Computed values

Crystal  Space group  Case  Theory  Density of states within about 0.2 eV of the Fermi level [states/eV per atom]
Ba$_{2}$Rh(11-20)  No. 164  film 11.1 angstroms in thickness  mBEEF  0.916